crystal	space group	case	theory	surface energy per unit area [J m⁻²]
Y₂SSe₂ (112̄0)	P6̄m2	6.6-Å-thick slab	DFT (PBE)	0.66
In₂GaAs₂Sb (010)	Cm	8.6-Å-thick slab	PET-OMat-S+D3(BJ) (machine-learned potential)	0.61
zinc-blende mercury telluride (110)	-	7.0-Å-thick slab	Stillinger-Weber (force field)	0.42
Pb₃Se₂Te (010)	C2/m	13.4-Å-thick slab	PET-MAD-S 1.6 (machine-learned potential)	0.28